Computed values

Task: estimate the r2SCAN with HSE06 band edges result for Cu_i in delafossite CuRhO2 in R-3m, rhombohedral (at the allowed chemical potentials that minimize its formation energy).
Answer: formation energy E_f of the defect with charge +1 for a Fermi level at the top of the valence band 1.11 eV and formation energy E_f of the defect with charge 0 for a Fermi level at the top of the valence band 3.31 eV

Task: estimate the HSE06 result for a nearest-neighbor N_O–V_Ga pair in InGaZnO4 in P2/m, monoclinic (alloy in an ordered configuration).
Answer: net spin magnetic moment m_s at defect charge -3 1 μ_B